Compound	Space group	System	Method	Result	expt.
cubic strontium disilicide	No. 213	+2.25% biaxial strain in the (001) plane	SevenNet-0 (machine-learned potential)	softest optical mode frequency at q = 0 (negative if unstable) 39.76 cm-1	-
trigonal TaCr₃CN₃	No. 156	+1.6% uniaxial strain along [0001]	DFT-r2SCAN	softest optical mode frequency at q = 0 (negative if unstable) 142.3 cm-1	-
cubic SnWNiBaO₆	No. 216	-	SevenNet-l3i5 (machine-learned potential)	softest optical mode frequency at q = 0 (negative if unstable) -140.4 cm-1	-
hexagonal Ni₃Sb	No. 194	+1% biaxial strain in the (0001) plane	PET-OMAD-S (machine-learned potential)	softest optical mode frequency at q = 0 (negative if unstable) 100.1 cm-1	-
CuZnO2	P3m1	-	DFT-PBE	softest optical mode frequency at q = 0 (negative if unstable) 81.31 cm-1	-
Zr3Nb2Al3	P63/mcm	-	PET-OMAD-S (machine-learned potential)	softest optical mode frequency at q = 0 (negative if unstable) 48.40 cm-1	-
tetragonal In₃PSb₂	No. 119	-	DFT-PBE	softest optical mode frequency at q = 0 (negative if unstable) 35.22 cm-1	-
cubic PtTiSi	No. 216	-	MACE-MPA-0 (machine-learned potential)	softest optical mode frequency at q = 0 (negative if unstable) 244.6 cm-1	-
hexagonal Ge₂SiC	No. 187	-	rev-vdW-DF2	softest optical mode frequency at q = 0 (negative if unstable) -197.0 cm-1	-
gallium nitride	-	+1.5% biaxial strain in the (0001) plane	r2SCAN+D3(BJ)-ATM	softest optical mode frequency at q = 0 (negative if unstable) 144.0 cm-1; mean high-frequency relative permittivity 5.492; n_∞ (orientational average) 2.344	unstrained GaN (P63mc): refractive index 2.5 (298 K); unstrained GaN (wurtzite, P63mc): electronic permittivity 5.35 (high-frequency)
ZrO2	Pbcn	on the lattice of TiO2	DFT-PBE	softest optical mode frequency at q = 0 (negative if unstable) -111.6 cm-1; mean high-frequency relative permittivity 5.463; n_∞ (orientational average) 2.337	unstrained ZrO2 (phase not stated): electronic permittivity 4.84, refractive index 2.2 (at 633 nm)
In2Hf2O7	C2/m	-	DFT-PBEsol	softest optical mode frequency at q = 0 (negative if unstable) 27.92 cm-1	-